- Heusler Cu₂HfAl: r2SCAN phonon-limited resistivity at room temperature along the most conductive direction (r2SCAN) 12.84 μΩ-cm, ρ_max/ρ_min over crystal directions in r2SCAN 1, phonon-limited resistivity at 77 K from the Ziman formula (r2SCAN) 2.42 μΩ-cm, r2SCAN phonon-limited TCR at room temperature 0.353 % per K, Drude relaxation time at room temperature (r2SCAN) 11.2 fs, r2SCAN plasma frequency 5.83 eV
- ytterbium copper arsenide YbCuAs [P6₃/mmc]: r2SCAN phonon-limited resistivity at room temperature along the most conductive direction (r2SCAN) 36.11 μΩ-cm, ρ_max/ρ_min over crystal directions in r2SCAN 4.6, phonon-limited resistivity at 77 K from the Ziman formula (r2SCAN) 9.40 μΩ-cm, r2SCAN phonon-limited TCR at room temperature 0.349 % per K
- intermetallic BaCd₅ [P6/mmm]: r2SCAN phonon-limited resistivity at room temperature along the most conductive direction (r2SCAN) 18.46 μΩ-cm, ρ_max/ρ_min over crystal directions in r2SCAN 1.64, phonon-limited resistivity at 77 K from the Ziman formula (r2SCAN) 5.71 μΩ-cm, r2SCAN phonon-limited TCR at room temperature 0.339 % per K, Drude relaxation time at room temperature (r2SCAN) 7.7 fs, r2SCAN plasma frequency 5.04 eV
- tungsten beryllium boride WBeB [P6̄m2]: r2SCAN phonon-limited resistivity at room temperature along the most conductive direction (r2SCAN) 6.45 μΩ-cm, ρ_max/ρ_min over crystal directions in r2SCAN 1.47, phonon-limited resistivity at 77 K from the Ziman formula (r2SCAN) 1.02 μΩ-cm, r2SCAN phonon-limited TCR at room temperature 0.415 % per K, Drude relaxation time at room temperature (r2SCAN) 13.4 fs, r2SCAN plasma frequency 6.68 eV
- intermetallic SrMg₂Pt₂ [I4/mmm]: r2SCAN phonon-limited resistivity at room temperature along the most conductive direction (r2SCAN) 4.25 μΩ-cm, ρ_max/ρ_min over crystal directions in r2SCAN 3.16, phonon-limited resistivity at 77 K from the Ziman formula (r2SCAN) 1.49 μΩ-cm, r2SCAN phonon-limited TCR at room temperature 0.355 % per K, Drude relaxation time at room temperature (r2SCAN) 23.0 fs, r2SCAN plasma frequency 5.22 eV
- Li3Y3PbBi2 [P-6m2]: r2SCAN phonon-limited resistivity at room temperature along the most conductive direction (r2SCAN) 48.79 μΩ-cm
- ThAg2 [P6/mmm]: r2SCAN phonon-limited resistivity at room temperature along the most conductive direction (r2SCAN) 19.50 μΩ-cm, ρ_max/ρ_min over crystal directions in r2SCAN 1.09, phonon-limited resistivity at 77 K from the Ziman formula (r2SCAN) 4.45 μΩ-cm, r2SCAN phonon-limited TCR at room temperature 0.342 % per K, Drude relaxation time at room temperature (r2SCAN) 14.7 fs, r2SCAN plasma frequency 4.02 eV
- LaRuSiH [P4/nmm]: r2SCAN phonon-limited resistivity at room temperature along the most conductive direction (r2SCAN) 42.12 μΩ-cm, ρ_max/ρ_min over crystal directions in r2SCAN 1.27, phonon-limited resistivity at 77 K from the Ziman formula (r2SCAN) 7.06 μΩ-cm, phonon-limited (1/ρ)(dρ/dT) at room temperature 0.386 % per K, Drude relaxation time at room temperature (r2SCAN) 15.7 fs, r2SCAN plasma frequency 2.62 eV
- HfSbTe [Immm]: r2SCAN phonon-limited resistivity at room temperature along the most conductive direction (r2SCAN) 41.49 μΩ-cm, ρ_max/ρ_min over crystal directions in r2SCAN 4.85, phonon-limited resistivity at 77 K from the Ziman formula (r2SCAN) 13.99 μΩ-cm, r2SCAN phonon-limited TCR at room temperature 0.35 % per K, Drude relaxation time at room temperature (r2SCAN) 27.8 fs, r2SCAN plasma frequency 1.55 eV
- ScSbTe [P4/nmm]: r2SCAN phonon-limited resistivity at room temperature along the most conductive direction (r2SCAN) 15.34 μΩ-cm, ρ_max/ρ_min over crystal directions in r2SCAN 14.83, phonon-limited resistivity at 77 K from the Ziman formula (r2SCAN) 3.85 μΩ-cm, r2SCAN phonon-limited TCR at room temperature 0.35 % per K, Drude relaxation time at room temperature (r2SCAN) 13.2 fs, r2SCAN plasma frequency 4.08 eV